Simulation summary

r2SCAN gives UAu2Al2 (space group P4/nmm) a mass density of 11.4 g/cm^3. r2SCAN predicts that AgPtAuF6 (space group P-31c) has a mass density of 7.72 g/cm^3. r2SCAN gives Mn5SiP2 (space group Immm) a mass density of 5.57 g/cm^3. r2SCAN+rVV10 predicts that SrIrSb2 (space group Cmcm) has a mass density of 8.45 g/cm^3. r2SCAN+rVV10 gives BiInS3 (space group Ama2) (remark: elastically unstable) a mass density of 5.55 g/cm^3. r2SCAN predicts that BaAu3Sn (space group I4mm) has a mass density of 11 g/cm^3. r2SCAN gives LaMgGa6 (space group Pmm2) (remark: elastically unstable) a mass density of 6.03 g/cm^3. r2SCAN gives Y3Mg3Cu2Ga (space group P-62m) a mass density of 4.52 g/cm^3. r2SCAN gives Ta2NiRh2 (space group Cmc2_1) a mass density of 13.9 g/cm^3. r2SCAN gives MgNiSn3 (space group Cmmm) a mass density of 6.30 g/cm^3. r2SCAN+U predicts that Ba3FeO5 (space group Fmmm) has a mass density of 5.84 g/cm^3. r2SCAN gives Pt5Ag (space group P4/mmm) a mass density of 19.2 g/cm^3. r2SCAN predicts that MgAu6Bi (space group P4/mmm) (remark: elastically unstable) has a mass density of 15.4 g/cm^3. r2SCAN gives Ba2Pt4Ge3Bi (space group P-4m2) a mass density of 11.1 g/cm^3. r2SCAN+U predicts that Bi2CoO6 (space group P321) has a mass density of 8.60 g/cm^3. r2SCAN+U gives La2MnVO6 (space group P2_1/c) a mass density of 6.38 g/cm^3. r2SCAN gives BaPd2InSb (space group P4/nmm) a mass density of 7.95 g/cm^3. r2SCAN predicts that Hf4C2Se (space group R-3m) has a mass density of 12 g/cm^3. r2SCAN predicts that Sr2ZnReO6 (space group I4/m) has a mass density of 7.01 g/cm^3. Experiment gives Sr(BrO3)2·H2O (C2/c) a density of 3.773 g/cm³. r2SCAN predicts that Sr(BrO3)2·H2O (space group C2/c) has a mass density of 3.80 g/cm^3. r2SCAN gives Ca2Rh3PtSb4 (space group P-4m2) a mass density of 8.23 g/cm^3. r2SCAN+rVV10 predicts that AgHP2O6 (space group C2/c) has a mass density of 3.81 g/cm^3. r2SCAN gives Cu4Zn3 (space group I4/mmm) (remark: elastically unstable) a mass density of 8.63 g/cm^3. r2SCAN+rVV10 gives Rb2CoVS4 (space group Fddd) a mass density of 3.28 g/cm^3.